Computed values

| formula | space group | theory | isochoric specific heat capacity (298 K) [kJ/(kg K)] |
|---|---|---|---|
| vacancy-ordered double perovskite Rb2PdBr6 | #225 | r2SCAN+rVV10 | 0.288 |